{"compound": "gamma-magnesium orthogermanate", "system": "P = 5 GPa", "method": "r2SCAN+D3(BJ)", "electron effective mass [m_0]": 0.36}
{"compound": "Zn3Ga3Si2TaO14", "space_group": "P321, No. 150", "method": "r2SCAN meta-GGA", "electron effective mass [m_0]": 0.35}